[r2SCAN meta-GGA] 4H-Ge, (10-10) surface plane, 3.5-Å-thick slab passivated with hydrogen: E_vac − E_VBM = 4.99 eV